First-principles data

- three-coordinate F in the HfO2 layer of a HfO2 (4 nm)/SiO2 (1 nm) gate stack with an interface dipole of +0.2 V: DFT (PBEsol) SiO2-equivalent thickness 1.90 nm